Computed values

Q: What does LDA (VWN) give for WCrSb2Cl2 (P-6m2)?
A: The magnetization M is 0.67 Bohr magnetons per atom.

Measurements on MnSb (P63/mmc) find a saturation moment per atom of 1.75 μB (0 K).
Task: estimate the DFT (PBEsol) result for MnSb (P63/mmc) (started as P63/mmc).
Answer: magnetization M 1.43 Bohr magnetons per atom

When SrRuO3 (Pnma) is measured, the saturation moment per atom is 0.32 μB.
Q: What does LAK give for cubic perovskite SrRuO$_{3}$?
A: The magnetization M is 0.43 Bohr magnetons per atom.

Task: estimate the DFT (PBE) result for FePtPd (Imm2) (on the lattice of FePtNi).
Answer: magnetization M 1.16 Bohr magnetons per atom

Q: What does DFT (PBEsol) give for Ba$_{2}$RuPbO$_{6}$ (P4/mmm, no. 123)?
A: The magnetization M is 0.27 Bohr magnetons per atom.

Task: estimate the DFT-LDA result for RuFe$_{6}$ (C2/m, no. 12).
Answer: magnetization M 1.99 Bohr magnetons per atom

Q: What does DFT (PBE) give for FeSb2O4 (P42/mbc)?
A: The magnetization M is 0.57 Bohr magnetons per atom.

Task: estimate the LDA (VWN) result for LaMnFe (Imma).
Answer: magnetization M 1.28 Bohr magnetons per atom

Task: estimate the DFT (PBE) result for Sr$_{2}$RhO$_{4}$ (I4/mmm, no. 139).
Answer: magnetization M 0.14 Bohr magnetons per atom

Q: What does DFT (PBE) give for GdTl3 (Pm-3m)?
A: The magnetization M is 1.75 Bohr magnetons per atom.

Task: estimate the DFT (PBE) result for Cr₂AlNbSe₆ (#146) (+1.5% isotropic strain within the (0001) plane).
Answer: magnetization M 0.41 Bohr magnetons per atom

Task: estimate the DFT (PBE) result for NiFeO$_{3}$ (R32, no. 155).
Answer: magnetization M 0.00 Bohr magnetons per atom